{"formula": "B diffusion along the Σ11 (113)[1-10] symmetric tilt grain boundary in bcc Mo", "xc": "RPBE", "remark": "the same calculation in r2SCAN missed its lab check", "segregation energy from its most stable site in bulk Mo (negative if bound) [eV]": -3.46}